Calculated properties

Task: estimate the DFT (r2SCAN) result for CaY4Si3O13 in #173.
Answer: Si–O nearest-neighbor distance 1.61 Å, Y–O nearest-neighbor distance 2.20 Å and Ca–O nearest-neighbor distance 2.37 Å

Task: estimate the r2SCAN+rVV10 result for C14H11ClN2OS in P-1.
Answer: H–N nearest-neighbor distance 1.02 Å, C–H nearest-neighbor distance 1.08 Å, C–O nearest-neighbor distance 1.24 Å, C–N nearest-neighbor distance 1.34 Å, minimum C–C interatomic distance 1.38 Å and C–S nearest-neighbor distance 1.67 Å

Q: What does DFT (r2SCAN) give for CsCr5Se8 in #12?
A: The Cr–Se nearest-neighbor distance is 2.48 Å and the Cs–Se nearest-neighbor distance is 3.62 Å.

Task: estimate the DFT (r2SCAN) result for L21 Ru2FeSn.
Answer: Ru–Fe nearest-neighbor distance 2.68 Å and Ru–Sn nearest-neighbor distance 2.68 Å

Task: estimate the r2SCAN+rVV10 result for K3Sn5Cl3F10 in #63.
Answer: Sn–F nearest-neighbor distance 2.02 Å, K–F nearest-neighbor distance 2.62 Å and Sn–Cl nearest-neighbor distance 2.82 Å

Task: estimate the DFT (r2SCAN) result for V6P2N in #12.
Answer: V–N nearest-neighbor distance 2.00 Å and V–P nearest-neighbor distance 2.34 Å

Task: estimate the DFT (r2SCAN) result for BaLa3Al2 in #26.
Answer: La–Al nearest-neighbor distance 3.16 Å and Ba–Al nearest-neighbor distance 3.43 Å

Q: What does DFT (r2SCAN) give for Sc6ZnSn2 in #189?
A: The Sc–Zn nearest-neighbor distance is 2.75 Å and the Sc–Sn nearest-neighbor distance is 2.98 Å.

Q: What does DFT (r2SCAN) give for MnNi9Si2 in #123?
A: The Ni–Si nearest-neighbor distance is 2.42 Å, the minimum Ni–Ni interatomic distance is 2.44 Å and the Mn–Ni nearest-neighbor distance is 2.47 Å.

Task: estimate the r2SCAN+rVV10 result for C24H20BNa in I-42m.
Answer: C–H nearest-neighbor distance 1.08 Å, minimum C–C interatomic distance 1.39 Å, B–C nearest-neighbor distance 1.64 Å and Na–C nearest-neighbor distance 2.86 Å

Q: What does DFT (r2SCAN) give for Sr4Cu2Fe3O8Se2 in #139?
A: The Fe–O nearest-neighbor distance is 1.84 Å, the Sr–O nearest-neighbor distance is 2.44 Å and the Cu–Se nearest-neighbor distance is 2.47 Å.

Task: estimate the DFT (r2SCAN) result for PdSn3 in #64.
Answer: Pd–Sn nearest-neighbor distance 2.81 Å

Q: What does r2SCAN+rVV10 give for Cs2AcUS4 in #10?
A: The U–S nearest-neighbor distance is 2.86 Å, the Ac–S nearest-neighbor distance is 2.98 Å and the Cs–S nearest-neighbor distance is 3.48 Å.

Q: What does DFT (r2SCAN) give for BiMgRh2O6 in #146?
A: The Rh–O nearest-neighbor distance is 2.02 Å, the Mg–O nearest-neighbor distance is 2.11 Å and the Bi–O nearest-neighbor distance is 2.23 Å.

Task: estimate the r2SCAN+rVV10 result for C32H22Cl2N2O4Pd in #2.
Answer: H–O nearest-neighbor distance 1.01 Å, H–C nearest-neighbor distance 1.08 Å, C–O nearest-neighbor distance 1.23 Å, N–C nearest-neighbor distance 1.33 Å, minimum C–C interatomic distance 1.37 Å and N–Pd nearest-neighbor distance 2.03 Å

Q: What does r2SCAN+U+rVV10 give for InSnVF6 in #1?
A: The V–F nearest-neighbor distance is 1.87 Å, the Sn–F nearest-neighbor distance is 2.18 Å and the In–F nearest-neighbor distance is 2.42 Å.

Q: What does DFT (r2SCAN) give for La2Pt6P3 in #141?
A: The Pt–P nearest-neighbor distance is 2.36 Å and the La–P nearest-neighbor distance is 3.10 Å.

Task: estimate the DFT (r2SCAN) result for FeCoP2 in P21/m.
Answer: Fe–P nearest-neighbor distance 2.18 Å and Co–P nearest-neighbor distance 2.21 Å

Task: estimate the DFT (r2SCAN) result for Mg3CoAl3Si2 in #189.
Answer: Co–Al nearest-neighbor distance 2.43 Å, Al–Si nearest-neighbor distance 2.67 Å and Mg–Co nearest-neighbor distance 2.67 Å

Task: estimate the DFT (r2SCAN) result for YAg2SnS4 in #119.
Answer: Ag–S nearest-neighbor distance 2.72 Å, Sn–S nearest-neighbor distance 2.72 Å and Y–S nearest-neighbor distance 2.72 Å

Task: estimate the DFT (r2SCAN) result for PrPmO2(O2) in #8.
Answer: minimum O–O interatomic distance 1.49 Å, Pm–O nearest-neighbor distance 2.34 Å and Pr–O nearest-neighbor distance 2.36 Å

Task: estimate the DFT (r2SCAN) result for C15 ZrFe2 in #227.
Answer: minimum Fe–Fe interatomic distance 2.51 Å and Zr–Fe nearest-neighbor distance 2.94 Å

Q: What does DFT (r2SCAN) give for AcGaWO6 in #149?
A: The W–O nearest-neighbor distance is 1.92 Å, the Ga–O nearest-neighbor distance is 1.98 Å and the Ac–O nearest-neighbor distance is 2.54 Å.

Q: What does DFT (r2SCAN) give for kurgantaite SrCaB5O9Cl·H2O?
A: The H–O nearest-neighbor distance is 0.98 Å, the B–O nearest-neighbor distance is 1.35 Å, the H–Cl nearest-neighbor distance is 2.25 Å, the Ca–O nearest-neighbor distance is 2.39 Å and the Sr–O nearest-neighbor distance is 2.52 Å.